Simulation summary

## InGaZnO4 in a low-density amorphous state at 5.24 g/cm³, O atom (neighbours Ga at 1.86 Å (which has 4 O), In at 2.20 Å (5 O), In at 2.32 Å (5 O), In at 2.43 Å (5 O); 2.75 Å from the defect) at an O vacancy holding one H (charge +1; as H on metal; the missing O was bonded to 1 In, 1 Ga and 1 Zn; nearest metals Zn at 1.8 Å, In at 2.0 Å, Ga at 2.8 Å, Zn at 3.0 Å and Zn at 3.3 Å)
r2SCAN ΔSCF results
remark: not checked against measurements; a learned potential made the glass; the structure isn't a minimum in HSE06; without the cell's charged background, about 0.2 eV higher per unit of positive charge
EB(O 1s) − ⟨EB(O 1s, defect-free film)⟩: 0.12 eV